Calculated properties

ScAgSe2 (P-3m1) (-0.75% biaxial strain in the (0001) plane) was studied in AM05, where its volume per atom equals 21 Å³/atom.
L10 NiCu (P4/mmm) was studied in MACE-MPA-0 (machine-learned potential), where its volume per atom equals 11 Å³/atom.